Simulation summary

The band of the Mo-Cl stretch of Cl bonded to Mo (one mode per cell) at the reacting site before the step O-H* + O-MoO2Cl* → (O)2MoO2* + HCl (earlier: MoO2Cl2 binds at O-H and loses Cl as HCl) on hydroxylated monoclinic HfO2(001) slab carrying 7.6 bridging OH groups per square nanometer (1.1 nm² cell) was studied in PBEsol (remark: not checked against measurements; less sure, as it couples to atoms that were held), where its surface-normal component of the infrared intensity per cell equals 11 km/mol. The band of the bend of OH bonded to Mg and Si (mixed with the Si-O stretch of OH bonded to Mg and Si; the lower in wavenumber of 2 such; one mode per cell) at the reacting site after the step Mg-O-H* + HfCl4 → Mg-O-HfCl3* + HCl (earlier: MgCp2 binds at O-H and loses Cp as CpH, then H2O replaces the grafted group's Cp with OH, releasing CpH) on α-cristobalite SiO2(101) slab bearing 4.9 single silanols (≡Si-OH) per square nanometer of surface (1.6 nm² cell) was studied in rev-vdW-DF2 (remark: not checked against measurements; the product may have lower forms), where its surface-normal component of the infrared intensity per cell equals 19 km/mol. The band of the bend of OH bonded to Ga and In (the 2nd highest in wavenumber of 4 such; one mode per cell) at the reacting site before the step O-SiH2(NEt2)* + H2O → O-SiH2(OH)* + HNEt2 (earlier: SiH2(NEt2)2 binds at O-H and loses NEt2 as HNEt2) on amorphous InGaZnO4 surface with 6.9 OH groups per nm² (1.2 nm² cell) was studied in rev-vdW-DF2 (remark: not checked against measurements; one small patch, and a learned potential made the glass), where its surface-normal component of the infrared intensity per cell equals 8.1 km/mol. The band of the Si-N stretch of NH2 bonded to Hf and Si (the higher in wavenumber of 2 such; one mode per cell) at the reacting site after the step N-H* + N-Hf(NH2)3* → (N)2Hf(NH2)2* + NH3 (earlier: HfCl4 binds at N-H and loses Cl as HCl, then NH3 replaces the grafted group's Cl with NH2, releasing HCl (three times)) on β-Si3N4(0001) with surface densities of 6.0 nm⁻² for NH2 and 6.0 nm⁻² for NH (1.5 nm² cell) was studied in PBEsol (remark: not checked against measurements; the product may have lower forms), where its surface-normal component of the infrared intensity per cell equals 25 km/mol. The band of the S-H stretch of weakly hydrogen-bonded SH2 bonded to Zn (the 2nd highest in wavenumber of 3 such; one mode per cell) at the reacting site before the step S-H* + SiMe3(NMe2) → S-SiMe3* + HNMe2 on zinc-blende ZnS(110), with one H2S for each top Zn, a third of them split into SH and H (1.2 nm² cell) was studied in r2SCAN+rVV10 (remark: not checked against measurements), where its surface-normal component of the infrared intensity per cell equals 23 km/mol. Within r2SCAN+rVV10, the band of the antisymmetric C-H stretch of CH3 bonded to Si (2 modes per cell) at the reacting site after the step SiMe3(NMe2) → SiMe3* + NMe2* on clean (110) surface of molybdenum (1.1 nm² cell) (remark: not checked against measurements; the product may have lower forms) is found to have a surface-normal component of the infrared intensity per cell of 4.7 km/mol. The band of the Si-H stretch of SiH bonded to three Si (the higher in wavenumber of 2 such; one mode per cell) at the reacting site after the step Si-H* + Hf(NEt2)4 → Si-Hf(NEt2)3* + HNEt2 on Si(100)-(2×1) with the dangling bond of each dimer atom saturated by H (1.2 nm² cell) was studied in rev-vdW-DF2 (remark: not checked against measurements; the product may have lower forms), where its surface-normal component of the infrared intensity per cell equals 11 km/mol. Within PBEsol, the band of the O-H stretch of weakly hydrogen-bonded OH bonded to two Ir (one mode per cell) at the reacting site after the step Ru(EtCp)2 → C14H17Ru* + H* (Ru(EtCp)2 dissociates at a C-H bond of an ethyl's CH3) on Ir(111), with a quarter layer of O in fcc hollows (2×2) (1.0 nm² cell) (remark: not checked against measurements; the product may have lower forms) is found to have a surface-normal component of the infrared intensity per cell of 6.3 km/mol. The band of the O-C stretch of CH3 bonded to O (one mode per cell) at the reacting site before the step OMe* → H2C=O* + H* (earlier: OMe is adsorbed alone) on clean (0001) surface of ruthenium (1.0 nm² cell) was studied in rev-vdW-DF2 (remark: not checked against measurements), where its surface-normal component of the infrared intensity per cell equals 50 km/mol. Within PBEsol, the band of the Al-O stretch of OH bonded to Al (mixed with the motion of the slab's own bonds; the lower in wavenumber of 2 such; 8 modes per cell) on OH/H2O-terminated AlN(0001) (3:1 ratio, all surface Al atoms capped) (1.0 nm² cell) (remark: not checked against measurements; the slab has an unscreened polarization field; rough, from few k-points) is found to have an IIR per cell (in-plane, x + y) of 500 km/mol. Within r2SCAN+rVV10, the band of the twist of SiH2 bonded to two Si (mixed with the wag of SiH2 bonded to two Si; rock of SiH3 bonded to Si; one mode per cell) at the reacting site after the step Si2H6(g) → Si2H5* + H* (at the two atoms of one dimer (bare Si and bare Si)) on bare Si0.25Ge0.75(001)-2×1 (2.5 nm² cell) (remark: not checked against measurements; the product may have lower forms) is found to have a surface-normal component of the infrared intensity per cell of 2.8 km/mol. Within r2SCAN+rVV10, the band of the Ge-Si stretch of SiH bonded to two Cl and Ge (one mode per cell) at the reacting site after the step SiH2Cl2(g) → SiHCl2* + H* (at two bonded surface atoms (bare Ge and bare Ge)) on otherwise H-terminated Ge(110) (1.4 nm² cell) (remark: not checked against measurements; the product may have lower forms) is found to have a surface-normal component of the infrared intensity per cell of 0.2 km/mol.